Formula & Symmetry & System & Functional & Remark & Result \\
\hline
the aqueous cleavage of the Si-Sn bond of SiH2(OH)-SnH3 (a cluster model of SiGeSn) by OH⁻ & - & 3 further explicit waters, etchant at 1 mol/L, associative path & PBE0-D3(BJ)/SMD//B3LYP-D4 & this method missed its lab check; the change with temperature is unreliable & log10 k (Eyring, per bond, k in s⁻¹, 80 °C, 1 M etchant) 4.0 \\
(001)-oriented ferroelectric BaTiO3 film (P4mm) sandwiched between short-circuited iridium-terminated IrAl(001) electrodes & - & tFE = 17 cation layers, BaO-terminated, IrAl (CsCl type) strained to the FE lattice, sharp interfaces, single domain, layer index starting at the interface at the tail of P & r2SCAN+rVV10 & not checked against measurements; the electrode is strained by up to 6.2% & local density of states at the Fermi energy in cation plane 13 3.5e-06 per eV per cation; local density of states at the Fermi energy in cation plane 14 0.00078 per eV per cation; local density of states at the Fermi energy in cation plane 15 0.00020 per eV per cation; local density of states at the Fermi energy in cation plane 16 0.014 per eV per cation; local density of states at the Fermi energy in cation plane 17 0.019 per eV per cation \\
rutile (100) TiO2/SiO2 SL & - & 1 and 1 cation planes in turn, stress-free, space group Cmmm, the ideal rutile cell's axes & PBEsol on r2SCAN+rVV10 geometries & not checked against measurements & average oxygen Born charge along a -2.40 e; average Z*bb(O) -2.40 e; avg. O Born effective charge (BEC, cc component) -2.94 e \\
ZrCl4 on clean Ta(110) & - & molecularly adsorbed at 0.81 per nm² & rev-vdW-DF2 & the same calculation in r2SCAN+rVV10 missed its lab check; partly dissociated, with a bond stretched by over 18% & adsorption energy (negative if bound) -3.30 eV \\
CHCHCHCHCH on Si-terminated CoSi2(111) & - & - & optB88-vdW//rev-vdW-DF2 & the same calculation in rev-vdW-DF2 missed its lab check & formation energy w.r.t. CH4(g) + H2(g) 5.37 eV \\
Ti3AlC(001)/m-HfO2(001)/Ti3AlC(001) MIM structure & - & Al atom (bonded to 8 Ti at 2.66 to 2.78 Å and 1 La at 3.31 Å; bonded to the added La; 0.4 Å into the electrode from the electrode's outer plane) at La on Hf's site (2.8 Å into the monoclinic HfO2(001) from the electrode's outer plane) in a stack & PBEsol ΔSCF on r2SCAN geometries & atoms' shifts narrowly missed their lab check; one small model of the interface; the stack's own moments are left out; the frozen core made Al's shifts 12% off in test molecules & defect-induced shift in the Al 2p binding energy of the same atom -0.15 eV; initial-state component of the Al 2p CLS vs. the same atom in the defect-free cell -0.16 eV; final-state contribution to the Al 2p core-level shift relative to the same atom without the defect 0.01 eV \\
α-cristobalite SiO2(101) with 4.9 single silanols per nm² & - & band of the Hf-O stretch of O bonded to C and Hf (2 modes per cell) at the reacting site after the step O-H* + Hf(OMe)4 → O-Hf(OMe)3* + MeOH, 1.6 nm² cell & rev-vdW-DF2 & the product may have lower forms & average length of the bonds undergoing the stretching vibration 1.963 Å \\
ScRuSi & Pnma & - & r2SCAN+SOC + Boltzmann transport & the same calculation in r2SCAN missed its lab check; the mean free path is too short for Boltzmann transport to be reliable & ρa(373 K), phonon-limited 183 uOhm cm; ρb(373 K), phonon-limited 59.3 uOhm cm; phonon-limited electrical resistivity along c at 373 K 96.6 uOhm cm; phonon-limited electrical resistivity at 373 K, averaged over directions 91.8 uOhm cm \\
a-In–Ga–Zn–O with cation ratio In:Ga:Zn = 4:2:3 & - & O atom (neighbours Zn at 2.05 Å (which has 4 O), In at 2.14 Å (5 O), In at 2.17 Å (6 O), In at 2.27 Å (5 O); 2.54 Å from the defect) at an O vacancy (charge 0; the missing O was bonded to 3 In and 1 Zn; nearest metals In at 1.7 Å, In at 2.1 Å, Zn at 2.4 Å, In at 2.7 Å and Zn at 3.1 Å), broadened by 1 eV, energy scale aligned to the experimental peak of ZnO & r2SCAN with half a core hole & such values missed their lab check; a learned potential made the glass; it may ionize in a larger cell & onset energy of the oxygen K-edge NEXAFS spectrum at the 0.25 Mb level 531.05 eV; O K-edge XAS centroid (528–548 eV) 538.33 eV; X-ray absorption peak energy Ep (O K edge, 1st of 3 peaks) 533.4 eV; O K-edge XAS peak position (peak 2 of 3) 538.6 eV; O K-edge XAS peak energy E_peak (3rd of 3) 541.8 eV \\
clean Si0.5Ge0.5(001)-2×1, strained to the lattice of Si (−2.0%) & - & reaction SiH4(g) → SiH3* + H* (dissociative adsorption; SiH3 goes to the Si atom and H to the Ge atom) at the two atoms of one dimer (bare Si and bare Ge), 2.36 nm² cell & transition-state theory on r2SCAN+rVV10 & this method missed its lab check on barriers; one random arrangement of the alloy & log10 of the rate constant in s⁻¹ from the adsorbed state at 800 °C 9.9 \\
non-crystalline Al2O3 carrying 7.2 OH per nm² of surface & - & surface O atom (bonded to H and Al, and to B of the adsorbate; 0.6 Å below the adsorbate-free surface's top heavy atom) beside intact adsorbed BMe3, θ = 0.90 nm⁻² & r2SCAN on r2SCAN+rVV10 geometries & one small patch, and a learned potential made the glass; the surface is metastable, as it has a lower form & Bader charge on O in the ground state -1.47 e; atoms-in-molecules (AIM) charge on O with the core vacancy present and its charge counted -0.90 e \\
gas-phase electron-impact dissociative ionization e + AsOI2 → AsOI⁺ + I + 2e & - & - & B2GP-PLYP-D3(BJ)//ωB97X-D3(BJ) & not checked against measurements & thermodynamic threshold energy at 0 K 9.77 eV \\
bcc W Σ9 (114)[1-10] symmetrical tilt grain boundary containing Co & - & substituted for W, areal solute concentration 2.35 atoms/nm² & PBEsol + Landauer transport & the same calculation in r2SCAN missed its lab check on pure metals' clean boundaries; the functionals differ widely on the added resistance; what a magnetic solute adds depends strongly on the functional; the functionals differ on the solute's moment; may not be converged; its magnetic state is unsure & specific resistance, ↑ spin channel only 2.64 fΩ m²; specific resistance of the spin-down channel 2.64 fΩ m² \\
KTaO3 in its perovskite form & - & (001) epilayer, +1% equibiaxial strain, Amm2, pseudocubic axes chosen so that a ≤ b & LDA & not checked against measurements; the cell is polar, so this may be a frozen ferroelectric's response; the soft mode is very sensitive to the pseudopotentials & ionic polarization calculated from formal charges 7.6 μC/cm2 \\
wurtzite GaN & P63mc & B on N's site, in the growth that favours it most, with chemical potentials relative to the elements of -1.45 eV for B and -1.3 eV for N & r2SCAN with HSE06 band edges & an unsure finite-size correction; not checked against measurements & charge-state +4 formation energy (EF at the VB maximum) 0.71 eV \\
Al7ScN8 & Cm, No. 8 & Al-site In (In_Al), ordered alloy, Wyckoff position 2a, coordinated by 4 N at an average distance of 1.91 Å & r2SCAN & - & shortest In–N bond length, q = 0 2.08 Å; displacement of In from the lattice site in charge state 0 0.03 Å; shortest In–N bond length, q = -1 2.14 Å; displacement of In from the lattice site in charge state -1 0.18 Å; shortest In–N bond length, q = -2 2.20 Å; displacement of In from the lattice site in charge state -2 0.17 Å \\